Task: estimate the HSE06 ΔSCF on r²SCAN geometries result for substitutional titanium on the gallium site in gallium arsenide (charge +1, atom: Ga with 4 As at 2.45 to 2.49 Å, 4.0 Å from the defect) (remark: such values missed their lab check, which had only other elements; one k-point can split like atoms by about 0.3 eV).
Answer: Ga 2p BE shift vs. pristine crystal 0.26 eV

Q: What does HSE06 ΔSCF on r²SCAN geometries give for a Ga atom (with a share of the trapped electrons; neighbours O at 1.86, 1.88 and 2.12 Å; nearest metal Zn at 2.49 Å; 1.48 Å from the defect) at an O vacancy (charge 0; the missing O was bonded to 1 Ga and 2 Zn; nearest metals Zn at 1.4 Å, Ga at 1.5 Å, Zn at 2.2 Å, Ga at 3.2 Å and Ga at 3.5 Å) in amorphous GaZnO_x (Ga/Zn = 1/2) (remark: not checked against measurements; a learned potential made the glass)?
A: The ΔEB(Ga 2p) with respect to the pristine-film Ga average is -0.47 eV.

Task: estimate the r²SCAN ΔSCF result for a Ga atom (neighbours O at 1.81, 1.85, 1.85 and 1.86 Å; nearest metal Zn at 2.69 Å; 2.07 Å from the defect) at an O vacancy (charge +2; the missing O was bonded to 3 Ga and 1 Zn; nearest metals Ga at 2.1 Å, Zn at 2.3 Å, Ga at 2.4 Å, Ga at 2.4 Å and Ga at 3.1 Å) in low-density a-InGaZnO4 model with ρ = 5.53 g·cm⁻³ (remark: not checked against measurements; a learned potential made the glass; without the cell's charged background, about 0.2 eV higher per unit of positive charge).
Answer: ΔEB(Ga 2p) with respect to the pristine-film Ga average 0.56 eV

Task: estimate the HSE06 ΔSCF on r²SCAN geometries result for a Ga atom (neighbours O at 1.81, 1.86, 1.87 and 1.89 Å; nearest metal Ga at 2.98 Å) in amorphous multicomponent oxide with In, Ga and Zn cations in a mole ratio of 2:1:1 (defect-free, quenched sample 4) (remark: not checked against measurements; a learned potential made the glass).
Answer: ΔEB(Ga 2p) with respect to the pristine-film Ga average -0.06 eV

Task: estimate the r²SCAN ΔSCF result for a Ga atom (neighbours O at 1.83, 1.84 and 1.85 Å; H at 1.62 Å; nearest metal Ga at 3.08 Å; 1.62 Å from the defect) at an O vacancy holding one H (charge -1; as H on metal; the missing O was bonded to 2 Ga and 1 Zn; nearest metals In at 1.8 Å, Zn at 2.1 Å, Ga at 2.7 Å, In at 3.0 Å and Ga at 3.1 Å) in amorphous multicomponent oxide with In, Ga and Zn cations in a mole ratio of 1:1:2 (remark: not checked against measurements; a learned potential made the glass; it may ionize in a larger cell; metals trap two of the electrons, and in HSE06 such forms are almost never as stable as charge +1; without the cell's charged background, about 0.2 eV higher per unit of positive charge).
Answer: ΔEB(Ga 2p) with respect to the pristine-film Ga average -0.18 eV

Q: What does r²SCAN ΔSCF give for a Ga atom (neighbours O at 1.89, 1.97, 1.97 and 2.06 Å; H at 1.64 Å; nearest metal Ga at 3.02 Å; 1.64 Å from the defect) at interstitial H (charge -1; as H on metal; nearest metals Ga at 1.6 Å, Zn at 1.8 Å, Ga at 3.0 Å, Ga at 3.3 Å and Zn at 3.4 Å) in amorphous multicomponent oxide with In, Ga and Zn cations in a mole ratio of 1:3:2 (remark: not checked against measurements; a learned potential made the glass; usually not the lowest form at this charge; without the cell's charged background, about 0.2 eV higher per unit of positive charge)?
A: The ΔEB(Ga 2p) with respect to the pristine-film Ga average is -0.23 eV.

Q: What does LAK ΔSCF on r²SCAN geometries give for a Ga atom (neighbours O at 1.90, 1.92, 1.95 and 1.98 Å; H at 1.57 Å; nearest metal Ga at 2.83 Å; 1.57 Å from the defect) at interstitial H (charge -1; as H on metal; nearest metals Ga at 1.6 Å, Ga at 2.3 Å, Ga at 2.6 Å, Ga at 2.7 Å and Ga at 3.1 Å) in a-Ga2O3 (remark: not checked against measurements; a learned potential made the glass; usually not the lowest form at this charge; includes a lasting rearrangement of the glass; without the cell's charged background, about 0.2 eV higher per unit of positive charge)?
A: The ΔEB(Ga 2p) with respect to the pristine-film Ga average is -0.46 eV.

Q: What does r²SCAN ΔSCF on HSE06 geometries give for a Ga atom (bonded to 4 O at 1.79 to 1.89 Å; 2.5 Å from the defect's centre; 0.7 Å into the amorphous In3GaZn2O8 from the interface) at an O vacancy with added H (charge +3; 2.2 Å into the amorphous In3GaZn2O8 from the interface) in a stack of Al2O3 on In3GaZn2O8 (both amorphous) (remark: atoms' shifts narrowly missed their lab check; one small model of the interface; includes a wider rearrangement of the stack; atoms move off their sites; the passivant doesn't stay bonded at the defect)?
A: The Ga 2p core-level shift relative to the same atom in the defect-free structure is 0.75 eV.

Task: estimate the r²SCAN ΔSCF on HSE06 geometries result for a Ga atom (bonded to 3 As at 2.43 to 2.46 Å; 0.0 Å from the defect's centre; 1.3 Å into the In0.5Ga0.5As from the interface) at a Ga dangling bond (backed by three As) (charge +1; 1.3 Å into the In0.5Ga0.5As from the interface) in a stack of Al2O3 layer on the (110) surface of In0.5Ga0.5As (remark: atoms' shifts narrowly missed their lab check; one small model of the interface; the alloy is an ordered stand-in).
Answer: Ga 2p core-level shift relative to the same atom in the defect-free structure 1.12 eV

Task: estimate the r²SCAN ΔSCF result for a Ga atom (with a share of the trapped electrons; neighbours O at 1.83, 1.86 and 2.04 Å; nearest metal Ga at 2.41 Å; 1.7 Å from the defect) at an O vacancy holding one H (charge -1; as H on metal; the missing O was bonded to 1 In, 2 Ga and 1 Zn; nearest metals Ga at 1.7 Å, Ga at 1.7 Å, Zn at 1.9 Å, In at 2.6 Å and Ga at 3.2 Å) in amorphous multicomponent oxide with In, Ga and Zn cations in a mole ratio of 1:3:6 (remark: not checked against measurements; a learned potential made the glass; metals trap two of the electrons, and in HSE06 such forms are almost never as stable as charge +1; without the cell's charged background, about 0.2 eV higher per unit of positive charge).
Answer: ΔEB(Ga 2p) with respect to the pristine-film Ga average -0.62 eV

Q: What does HSE06 ΔSCF on r²SCAN geometries give for a Ga atom (neighbours O at 1.87, 1.90, 1.91 and 2.18 Å; H at 1.63 Å; nearest metal Zn at 2.98 Å; 1.63 Å from the defect) at an O vacancy holding one H (charge -1; as H on metal; the missing O was bonded to 3 In and 1 Ga; nearest metals Ga at 1.7 Å, In at 2.4 Å, In at 2.6 Å, In at 2.9 Å and In at 3.4 Å) in amorphous multicomponent oxide with In, Ga and Zn cations in a mole ratio of 3:1:1 (remark: not checked against measurements; a learned potential made the glass; it may ionize in a larger cell; metals trap two of the electrons, and in HSE06 such forms are almost never as stable as charge +1; includes a lasting rearrangement of the glass; without the cell's charged background, about 0.2 eV higher per unit of positive charge)?
A: The ΔEB(Ga 2p) with respect to the pristine-film Ga average is -0.15 eV.

Q: What does r²SCAN ΔSCF give for a Ga atom (neighbours O at 1.84, 1.90, 1.94, 1.96 and 2.03 Å; nearest metal Ga at 2.92 Å; 2.51 Å from the defect) at interstitial H (charge +1; as a hydroxyl; nearest metals Ga at 2.5 Å, Ga at 2.5 Å, Ga at 2.7 Å, Ga at 2.7 Å and Ga at 2.8 Å) in amorphous multicomponent oxide with In, Ga and Zn cations in a mole ratio of 1:4:1 (remark: not checked against measurements; a learned potential made the glass; without the cell's charged background, about 0.2 eV higher per unit of positive charge)?
A: The ΔEB(Ga 2p) with respect to the pristine-film Ga average is 0.28 eV.

Q: What does LAK ΔSCF on r²SCAN geometries give for a Ga atom (with a share of the trapped electrons; neighbours O at 1.85, 1.87 and 1.98 Å; nearest metal Ga at 2.60 Å; 1.66 Å from the defect) at an O vacancy (charge 0; the missing O was bonded to 2 Ga and 1 Zn; nearest metals Ga at 1.5 Å, Ga at 1.7 Å, Zn at 2.2 Å, Ga at 3.2 Å and Ga at 3.3 Å) in amorphous GaZnO_x (Ga/Zn = 2/1) (remark: not checked against measurements; a learned potential made the glass)?
A: The ΔEB(Ga 2p) with respect to the pristine-film Ga average is -0.37 eV.

Task: estimate the LAK ΔSCF on r²SCAN geometries result for a Ga atom (neighbours O at 1.85, 1.85 and 1.89 Å; H at 1.60 Å; nearest metal Zn at 2.89 Å; 1.6 Å from the defect) at interstitial H (charge -1; as H on metal; nearest metals Ga at 1.6 Å, Zn at 2.0 Å, In at 2.7 Å, Zn at 3.0 Å and Zn at 3.3 Å) in amorphous multicomponent oxide with In, Ga and Zn cations in a mole ratio of 4:2:3 (remark: not checked against measurements; a learned potential made the glass; usually not the lowest form at this charge; without the cell's charged background, about 0.2 eV higher per unit of positive charge).
Answer: ΔEB(Ga 2p) with respect to the pristine-film Ga average -0.26 eV

Q: What does LAK ΔSCF on r²SCAN geometries give for a Ga atom (neighbours O at 1.77, 1.82 and 1.83 Å; H at 1.67 Å; nearest metal Zn at 2.86 Å; 1.67 Å from the defect) at an O vacancy holding one H (charge -1; as H on metal; the missing O was bonded to 1 In, 1 Ga and 2 Zn; nearest metals Zn at 1.9 Å, Ga at 1.9 Å, In at 2.2 Å, Zn at 2.3 Å and Zn at 3.4 Å) in amorphous multicomponent oxide with In, Ga and Zn cations in a mole ratio of 5:1:6 (remark: not checked against measurements; a learned potential made the glass; it may ionize in a larger cell; metals trap two of the electrons, and in HSE06 such forms are almost never as stable as charge +1; without the cell's charged background, about 0.2 eV higher per unit of positive charge)?
A: The ΔEB(Ga 2p) with respect to the pristine-film Ga average is -0.18 eV.

Task: estimate the HSE06 ΔSCF on r²SCAN geometries result for a Ga atom (with a share of the trapped electrons; neighbours O at 2.02, 2.06 and 2.12 Å; nearest metal Ga at 2.85 Å; 3.99 Å from the defect) at interstitial H (charge -1; as a hydroxyl; nearest metals Zn at 2.4 Å, Ga at 2.5 Å, Zn at 2.6 Å, Ga at 2.7 Å and Zn at 2.7 Å) in amorphous multicomponent oxide with In, Ga and Zn cations in a mole ratio of 1:2:1 (remark: not checked against measurements; a learned potential made the glass; it may ionize in a larger cell; metals trap two of the electrons, and in HSE06 such forms are almost never as stable as charge +1; without the cell's charged background, about 0.2 eV higher per unit of positive charge).
Answer: ΔEB(Ga 2p) with respect to the pristine-film Ga average -1.16 eV

Q: What does HSE06 ΔSCF give for a Ga atom (bonded to 5 O at 1.88 to 1.96 Å; 3.5 Å into the amorphous In3GaZn2O8 from the interface) in a stack of amorphous HfO2 on amorphous In3GaZn2O8 (remark: atoms' shifts narrowly missed their lab check; one small model of the interface)?
A: The Ga 2p XPS peak shift towards higher binding energy from the average position inside the amorphous In3GaZn2O8 is 0.20 eV.

Task: estimate the HSE06 ΔSCF on r²SCAN geometries result for a Ga atom (neighbours O at 1.85, 1.86, 1.88 and 1.90 Å; nearest metal Ga at 2.77 Å; 3.15 Å from the defect) at an O vacancy (charge +2; the missing O was bonded to 3 Ga; nearest metals Ga at 2.1 Å, Ga at 2.6 Å, Ga at 2.7 Å, Ga at 3.1 Å and Ga at 3.4 Å) in amorphous In-Ga oxide (In:Ga = 1:5) (remark: not checked against measurements; a learned potential made the glass; includes a lasting rearrangement of the glass; without the cell's charged background, about 0.2 eV higher per unit of positive charge).
Answer: ΔEB(Ga 2p) with respect to the pristine-film Ga average 0.59 eV

Task: estimate the HSE06 ΔSCF on r²SCAN geometries result for a Ga atom (neighbours O at 1.82, 1.83 and 1.86 Å; H at 1.62 Å; nearest metal Zn at 3.09 Å; 1.39 Å from the defect) at an O vacancy holding two H (charge +2; as one H on metal and a hydroxyl; the missing O was bonded to 2 Ga and 1 Zn; nearest metals Ga at 1.4 Å, Zn at 1.9 Å, Ga at 2.3 Å, Zn at 3.6 Å and Zn at 3.6 Å) in amorphous GaZnO_x (Ga/Zn = 1/5) (remark: not checked against measurements; a learned potential made the glass; includes a lasting rearrangement of the glass; without the cell's charged background, about 0.2 eV higher per unit of positive charge).
Answer: ΔEB(Ga 2p) with respect to the pristine-film Ga average 0.27 eV

Q: What does r²SCAN ΔSCF give for a Ga atom (with a share of the trapped electrons; neighbours O at 1.90, 1.92 and 1.99 Å; nearest metal Ga at 2.48 Å; 3.2 Å from the defect) at interstitial H (charge -1; as a hydroxyl; nearest metals Ga at 2.6 Å, Zn at 2.7 Å, Ga at 3.1 Å, Ga at 3.2 Å and Ga at 3.3 Å) in amorphous GaZnO_x (Ga/Zn = 5/1) (remark: not checked against measurements; a learned potential made the glass; metals trap two of the electrons, and in HSE06 such forms are almost never as stable as charge +1; includes a lasting rearrangement of the glass; without the cell's charged background, about 0.2 eV higher per unit of positive charge)?
A: The ΔEB(Ga 2p) with respect to the pristine-film Ga average is -0.28 eV.

Q: What does r²SCAN ΔSCF give for a Ga atom (with a share of the trapped electrons; neighbours O at 1.87, 1.87 and 1.89 Å; nearest metal In at 2.49 Å; 1.61 Å from the defect) at an O vacancy (charge 0; the missing O was bonded to 1 In and 2 Ga; nearest metals Ga at 1.6 Å, Ga at 1.8 Å, In at 2.2 Å, Ga at 3.2 Å and Ga at 3.5 Å) in amorphous InGaO_x (In/Ga = 1/2) (remark: not checked against measurements; a learned potential made the glass)?
A: The ΔEB(Ga 2p) with respect to the pristine-film Ga average is -0.01 eV.

Q: What does HSE06 ΔSCF on r²SCAN geometries give for a Ga atom (neighbours O at 1.78, 1.84 and 1.91 Å; H at 1.67 Å; nearest metal Zn at 2.90 Å; 1.67 Å from the defect) at an O vacancy holding one H (charge -1; as H on metal; the missing O was bonded to 2 Ga and 2 Zn; nearest metals Zn at 1.9 Å, Ga at 2.1 Å, Ga at 2.1 Å, Zn at 2.2 Å and Zn at 3.2 Å) in amorphous GaZnO_x (Ga/Zn = 1/1) (remark: not checked against measurements; a learned potential made the glass; metals trap two of the electrons, and in HSE06 such forms are almost never as stable as charge +1; without the cell's charged background, about 0.2 eV higher per unit of positive charge)?
A: The ΔEB(Ga 2p) with respect to the pristine-film Ga average is 0.17 eV.

Task: estimate the HSE06 ΔSCF on r²SCAN geometries result for substitutional calcium on the gallium site in gallium nitride (charge -1, atom: Ga with 4 N at 1.88 to 1.96 Å, 3.2 Å from the defect) (remark: such values missed their lab check, which had only other elements).
Answer: Ga 2p BE shift vs. pristine crystal -0.51 eV

Task: estimate the HSE06 ΔSCF on r²SCAN geometries result for substitutional oxygen on the phosphorus site in gallium phosphide (charge -1, atom: Ga with 1 O at 2.07 Å, 2 P at 2.47 Å and 1 Ga at 2.65 Å, 2.1 Å from the defect) (remark: such values missed their lab check, which had only other elements).
Answer: Ga 2p BE shift vs. pristine crystal -0.43 eV

Task: estimate the HSE06 ΔSCF result for a Ga atom (bonded to 1 H at 1.74 Å and 4 N at 1.97 to 2.08 Å; bonded to the added H; 1.2 Å into the GaN from the interface at the N face (000-1) of GaN) at interstitial H (charge -1; 2.0 Å into the GaN from the interface at the N face (000-1) of GaN) in a stack of SiO2 on the polar faces of GaN (remark: atoms' shifts narrowly missed their lab check; one small model of the interface).
Answer: Ga 2p core-level shift relative to the same atom in the defect-free structure -0.82 eV

Task: estimate the HSE06 ΔSCF result for a Ga atom (bonded to 4 O at 1.83 to 1.90 Å; 2.4 Å from the defect's centre; 6.0 Å into the amorphous InGaZnO4 from the interface) at an O vacancy with added H (charge +3; 6.3 Å into the amorphous InGaZnO4 from the interface) in a stack of SiO2 on InGaZnO4 (both amorphous) (remark: atoms' shifts narrowly missed their lab check; one small model of the interface; includes a wider rearrangement of the stack; atoms move off their sites; the passivant doesn't stay bonded at the defect).
Answer: Ga 2p XPS peak shift toward higher binding energy from the average position inside the amorphous InGaZnO4 before the defect is introduced 0.68 eV

Q: What does PBEsol ΔSCF on r²SCAN geometries give for In on As's site in CuAu-I ordered InGaAs2 (P-4m2) (In and Ga in alternate (001) planes (the real alloy is mostly random), charge 0, atom: Ga with 3 As at 2.46 to 2.48 Å and 1 In at 2.53 Å, 2.5 Å from the defect) (remark: such values missed their lab check, which had only other elements; one k-point can split like atoms by about 0.3 eV)?
A: The Ga 2p BE shift vs. pristine crystal is -0.47 eV.

Q: What does LAK ΔSCF on r²SCAN geometries give for a Ga atom (neighbours O at 1.84, 1.91, 2.07 and 2.15 Å; H at 1.68 Å; nearest metal Zn at 2.94 Å; 1.68 Å from the defect) at an O vacancy holding one H (charge -1; as H on metal; the missing O was bonded to 1 In, 1 Ga and 1 Zn; nearest metals Ga at 1.9 Å, Zn at 1.9 Å, In at 2.2 Å, In at 3.5 Å and Ga at 3.5 Å) in amorphous multicomponent oxide with In, Ga and Zn cations in a mole ratio of 2:1:2 (remark: not checked against measurements; a learned potential made the glass; it may ionize in a larger cell; metals trap two of the electrons, and in HSE06 such forms are almost never as stable as charge +1; without the cell's charged background, about 0.2 eV higher per unit of positive charge)?
A: The ΔEB(Ga 2p) with respect to the pristine-film Ga average is 0.26 eV.